First-principles data

Crystal, Space group, System, Functional, Remark, Result
electron-impact dissociative attachment of FeF(CO)3 gas forming Fe(CO)3 and F⁻, -, -, B2GP-PLYP-D3(BJ)//ωB97X-D3(BJ), not checked against measurements; a ground state's spin is unsure; spin-contaminated, 0 K thermochemical threshold energy 0.55 eV
ion-pair production in the gas phase (e + Cr(CO)4 → CO⁺ + Cr(CO)3⁻ + e), -, -, r2SCAN-D4//ωB97X-D3(BJ), not checked against measurements; the double hybrid and the other functionals disagree; a ground state's spin is unsure, 0 K thermochemical threshold energy 14.19 eV
gaseous N(OH)⁺, -, "doublet, cation of: hydroxonitrogen", ωB97X-D3(BJ), -, zero-point energy correction 0.372 eV
beta-Si3N4, -, "Vac_Si, charge -1, spin 1/2, about C1 symmetry, nucleus: Si with 4 N at 1.69 to 1.75 Å, 1.69 Å from the atom with the most spin", r2SCAN on HSE06 geometries, -, site spin magnetisation (Voronoi-cell integration) -0.004 electrons
SiO2(101) surface (α-cristobalite) bearing 4.9 OH/nm² as single silanols, -, "reaction O-H* + SiMe3(OEt) → O-SiMe3* + EtOH (first ligand exchange), 1.63 nm² cell", r2SCAN+rVV10, -, "R(H-O) in the transition-state geometry, new bond 1.00 angstrom; R(Si-O) in the transition-state geometry, new bond 2.20 angstrom; TS bond length of the O–H bond that is cleaved 1.68 angstrom; TS bond length of the Si–O bond that is cleaved 1.82 angstrom; lower bound on the TS imaginary frequency 160 cm^-1"
amorphous Ta2O5 with 4.7 OH per nm², -, "reaction MoCl5 → MoCl4* + Cl* at a full inhibitor layer of (dimethylamino)trimethylsilane (bound by SiMe3(NMe2) + H* → SiC3H9* + C2H7N; 3.9 per nm²), 1.27 nm² cell", optB88-vdW//r2SCAN+rVV10, "not checked against measurements; from a constrained structure, not a true saddle; includes a rearrangement of the surface; one patch of a glass that a learned potential made; the slab has a lower form", transition-state energy relative to the separated reactants 2.58 eV; barrier height measured from the adsorbed state 3.29 eV
antipolar orthorhombic (Pbca) Hf0.5Zr0.5O2 with Lu on 12.5% of the cation sites and Nb on 12.5% of the cation sites, -, "stress-free, one quasi-random Hf12Zr12Lu4Nb4O64 cell", r²SCAN, not checked against measurements, minimum pseudocubic lattice parameter 5.026 angstrom; median of the three pseudocubic lattice parameters 5.088 angstrom; longest pseudocubic axis 5.248 angstrom
hydrogenated amorphous silicon carbonitride (SiCN:H) with 39% H (modelled as Si36N22C28H54), -, "reaction Si-CH3 + H2O → Si-OH + CH4 of one molecule with one Si-CH3 bond, at one 1.87 Å bond picked for a low transition state, with the attacked Si bonded to 2 N and 2 C, and the leaving C to 3 H and 1 Si at angles of 109°, 110° and 114° to the bond", r2SCAN+rVV10, the glass is a bond-switching model, "change in zero-point energy on forming the prereaction complex from the gas-phase molecule and the empty glass 0.08 eV; zero-point correction to ETS, with the free gas and the empty glass as reference -0.02 eV; vibrational zero-point term in the reaction energy (starting from the free molecule and the gas-free glass, ending with the by-product as free gas) 0.02 eV"
"cleavage of iodine from surface-bound SiClI2, with SiClI and I both staying adsorbed, on CoSi2(111) terminated by silicon", -, -, r2SCAN+rVV10//rev-vdW-DF2, the same calculation in rev-vdW-DF2 missed its lab check; the top lies below the separated reactants or products, activation energy (Ea) relative to the adsorbed reactant state -0.08 eV
Si, -, "C_i–Zn_Si center, charge -1, spin 1/2, about C2v symmetry, nucleus: Si with 4 Si at 2.34 to 2.36 Å, 5.2 Å from the atom with the most spin, mean of 4 alike", HSE, "a lower, rearranged state exists", site spin magnetisation (Voronoi-cell integration) 0.013 electrons; s-projected spin magnetization within the atom's PAW sphere 0.002 electrons; p-projected spin magnetization within the atom's PAW sphere 0.004 electrons
a-HfO2 with an OH site density of 6.7 sites/nm², -, "reaction O-H* + HfCp(NMe2)3 → O-Hf(C5H5)(NMe2)2* + HNMe2 (HfCp(NMe2)3 = (cyclopentadienyl)tris(dimethylamido)hafnium) at a full inhibitor layer of butanoic acid (bound by nPrCOOH + OH* → C4H7O2* + H2O; 5.0 per nm²), less one molecule per cell,, 1.19 nm² cell, gas at 10 Pa", transition-state theory on ωB97M-V//r2SCAN+rVV10, "not checked against measurements; a surface atom is drawn up, over an unknown barrier; an unconfirmed saddle; one patch of a glass that a learned potential made; with estimated vibrations", "log10 of the net rate per site in s⁻¹ at 150 °C, for this reaction in the absence of competing ones -14.3; log10 of the net rate per site in s⁻¹ at 250 °C, for this reaction in the absence of competing ones -12.5; log10 of the net rate per site in s⁻¹ at 350 °C, for this reaction in the absence of competing ones -11.2"
a free-standing (001) film of 13 cation layers cut from rutile (P42/mnm) GeO2, -, bare, r2SCAN+rVV10, not checked against measurements, "CN_eff (cation layer 1 from the surface, two-face average) 4.0; CN_eff (cation layer 2 from the surface, two-face average) 5.8; CN_eff (cation layer 3 from the surface, two-face average) 5.9; CN_eff (cation layer 4 from the surface, two-face average) 6.0; CN_eff (cation layer 5 from the surface, two-face average) 6.0; CN_eff (cation layer 6 from the surface, two-face average) 6.0"
"Sn-Zn-O in the amorphous phase, cation composition Sn:Zn = 2:1", -, -, r²SCAN, a learned potential made the glass; not checked against measurements; sensitive to soft modes, ionic part of the static dielectric constant 10.6
180° ferroelectric domain wall parallel to (010) in the polar orthorhombic (Pca2_1) phase of Hf0.964Si0.036O2, -, "with the tetragonal pattern reversed and the polar layers in register, which is locally Pbca, one random arrangement of 168 sites", LDA on r2SCAN+rVV10 geometries, not checked against measurements; a lower form on the path isn't counted, domain wall energy -33 mJ/m²
reaction Ru(MeCp)* → Ru* + (MeCp)* on Ru(0001), -, -, rev-vdW-DF2, this method puts whole depositions too far uphill, "surface reaction energy ΔE, each adsorbate in its own cell 0.02 eV"
fourth intermediate in the aqueous cleavage of the Si-O bond of SiF3-OPO(OH)2 (a cluster model of phosphosilicate glass) by HF2⁻, -, "3 further explicit waters, etchant at 1 mol/L, associative path; at this point: adduct", B3LYP-D4/C-PCM, -, distance between the central Si and the leaving O 1.674 angstrom
AlSb, "F-43m, No. 216", "(111) ISF, under 2% tensile biaxial strain in the plane", r²SCAN, -, "excess volume per unit fault area, ΔV/A 0.045 angstrom; −eΔφ across the fault, going toward the cation face (φ = electrostatic potential) 0.013 eV"
Rh, "Fm-3m, No. 225", "unsupported (100) film with a thickness of 1.14 nm, made, 6 atomic layers, with 6.9 H atoms/nm² adsorbed in an ordered layer on the top face", RPBE on rescaled r2SCAN geometries, this method missed its lab check on elements' work functions, WF (avg. of top and bottom faces) 5.06 eV
4H hexagonal Ag, -, r2SCAN structure, r²SCAN, -, G/A (ballistic) across (0001) 0.850 ×10¹⁵ S/m²; G/A (ballistic) across (10-10) 0.856 ×10¹⁵ S/m²; G/A (ballistic) across (11-20) 0.912 ×10¹⁵ S/m²; G/A (ballistic) across (10-11) 0.860 ×10¹⁵ S/m²
Σ9 (221)[1-10] symmetric tilt grain boundary in rock-salt MgO, -, -, r²SCAN, not checked against measurements, separation energy 2.72 J/m^2
the gas-phase dissociative electron attachment e⁻ + Hf(SiMe3)(OMe)3 → Hf(SiMe3)(OMe)2 + OCH3⁻, -, -, ωB97M-V//ωB97X-D3(BJ), not checked against measurements, 0 K thermochemical threshold energy 4.01 eV
the reaction Ir(hfac)(CO)2* + H* → Ir(CO)2* + Hhfac* on Ir(111), -, "Hhfac: hexafluoroacetylacetone (enol), hfac: hexafluoroacetylacetonate", optB88-vdW//rev-vdW-DF2, "the same calculation in rev-vdW-DF2 missed its lab check; the saddle is only one stage's, and another may be higher; DFT didn't follow the whole path", reaction barrier referenced to the separately adsorbed reactants 1.05 eV
polar orthorhombic (Pca21) Hf0.5Zr0.5O2 with Y on 6.25% of the cation sites and compensating vacancies on 1.56% of the O sites, -, "(111) film at -3% biaxial strain, one quasi-random Hf15Zr15Y2O63 cell", r2SCAN+rVV10, -, ⟨Z*⟩ of Y 4.00 e; ⟨Z*⟩ of Hf 5.21 e; ⟨Z*⟩ of Zr 5.30 e; ⟨Z*⟩ of O -2.63 e
the gas-phase dissociation HfCl3I → HfCl3 + I, -, -, r2SCAN-D4//ωB97X-D3(BJ), not checked against measurements, BDE at 0 K 3.70 eV
In-Zn-O in the amorphous phase (In:Zn at. ratio 1:2), -, "O atom (neighbours In at 2.06 Å (which has 3 O), In at 2.19 Å (6 O), In at 2.20 Å (6 O); 1.71 Å from the defect) at an O vacancy holding two H (charge 0; as two H on metals; the missing O was bonded to 4 In; nearest metals In at 2.3 Å, In at 2.6 Å, In at 2.6 Å, In at 2.8 Å and Zn at 3.0 Å)", HSE06 on r2SCAN geometries, such values missed their lab check; a learned potential made the glass, ¹⁷O quadrupole coupling constant (C_Q) 4.70 MHz; electric-field-gradient (EFG) asymmetry η 0.71
Al(N(CH3)2)3I(ads) on Al3Ta(110) (Al termination), -, -, rev-vdW-DF2, -, nearest-neighbour distance from adsorbate Al to surface Al 3.06 angstrom; minimum adsorbate–surface N–Al distance 2.05 angstrom; longest aluminum-nitrogen bond length in the adsorbate 2.06 angstrom; longest carbon-nitrogen bond length in the adsorbate 1.50 angstrom; d_Al–I of the adsorbed species 2.65 angstrom
Ni3Si, "Pm-3m, No. 221", "H hopping between interstitial positions, at the highest saddle for diffusion in three dimensions, H next to 2 Ni and 1 Si", r²SCAN, -, partial charge on hydrogen from Bader analysis -0.34 e; V_Bader(H) 3.0 Å^3
clean (100) surface of TiN, -, "C atom (bonded to O and Mo, and to Ti of the surface) of intact adsorbed Mo(CO)6, coverage 0.86 per nm²", PBEsol ΔSCF on r2SCAN+rVV10 geometries, not checked against measurements, "chemical shift ΔEb of the C 1s photoelectron line after adding the work function of the surface without adsorbates, taking C attached to O and Mo in gas-phase Mo hexacarbonyl as zero -5.71 eV"
3-atom Au cluster on single-layer hexagonal BN, -, lowest heaped or upright form, r2SCAN+rVV10, -, "shortest Au-Au distance in the cluster 2.52 angstrom; shortest distance to a surface N atom 2.22 angstrom; Q_Bader of the cluster -0.13 e; Σm_Hirshfeld over the cluster atoms (spin only) 0.9 μ_B; E_adh, frozen free-cluster reference (positive = bound) 1.28 eV"
the gas-phase dissociative ionization e⁻ + SnMe3(CH2tBu) → SnMe2(CH2tBu) + CH3⁺ + 2 e⁻, -, -, B2GP-PLYP-D3(BJ)//ωB97X-D3(BJ), not checked against measurements, 0 K thermochemical threshold energy 12.67 eV
non-crystalline In–Ga–Zn oxide with [In]:[Ga]:[Zn] = 1:3:6, -, "Ga atom (bonded to 4 O; 3.67 Å from the defect) at an O vacancy (charge +2; the missing O was bonded to 1 Ga and 2 Zn; nearest metals Ga at 1.8 Å, Zn at 2.6 Å, Zn at 3.0 Å, Zn at 3.3 Å and Zn at 3.5 Å)", LAK on r2SCAN geometries, such values missed their lab check; a learned potential made the glass; includes a lasting rearrangement of the glass, ⁷¹Ga quadrupole coupling C_Q (eQV_zz/h) -11.1 MHz
hydroxylated anatase TiO2(001) (4.7 terminal OH per nm²) with adsorbed MoF6, -, "coverage 0.78 per nm², intact", RPA+rSE@PBEsol//r2SCAN+rVV10, "not checked against measurements; the real surface's reconstruction is left out; at best metastable, as a reacted form is lower in r2SCAN+rVV10", "electronic adsorption energy ΔE_ads, exothermic negative -1.44 eV"